First-principles data

We ran DFT (r2SCAN) on Sr2MgReN4 in P2_1/m, No. 11 and found that its volume is 15 Å³/atom.
We ran DFT (r2SCAN) on LaFeSi2 in P21/m and found that its volume is 18 Å³/atom.
We ran DFT (r2SCAN) on ZrPtCu4 in F-43m and found that its volume is 13 Å³/atom.
When Cu9Al2Ge in P4/mmm, No. 123 is calculated with DFT (r2SCAN), the volume is 12 Å³/atom.
When K3RhO3 in P-1, No. 2 is calculated with DFT (r2SCAN), the volume is 20 Å³/atom.
We ran DFT (r2SCAN) on ZrCo4As2 in P4_2/mnm, No. 136 and found that its volume is 13 Å³/atom.
When Ni4Pt4Cu in I4/mmm, No. 139 is calculated with DFT (r2SCAN), the volume is 13 Å³/atom.
When K2AgUSe4 in P2/m is calculated with r2SCAN+rVV10, the volume is 28 Å³/atom.
When Y2MgPt4Ga3 in P-4m2, No. 115 is calculated with DFT (r2SCAN), the volume is 19 Å³/atom.
When Bi2Ta3Se6 in P6_3/mcm, No. 193 is calculated with r2SCAN+rVV10, the volume is 25 Å³/atom.
We ran DFT (r2SCAN) on Rb3Pa2O5F2 in I4/mmm, No. 139 and found that its volume is 19 Å³/atom.
When Ba6Cu2Zn in Immm is calculated with DFT (r2SCAN), the volume is 41 Å³/atom.
We ran DFT (r2SCAN) on La7Cu3 in P6_3mc, No. 186 and found that its volume is 30 Å³/atom.
When Ru2ZrGe in Fm-3m is calculated with DFT (r2SCAN), the volume is 15 Å³/atom.
We ran DFT (r2SCAN) on MnCoGe in P4/nmm, No. 129 and found that its volume is 14 Å³/atom.
When C11H15ClN4 in P2_1, No. 4 is calculated with r2SCAN+rVV10, the volume is 10 Å³/atom.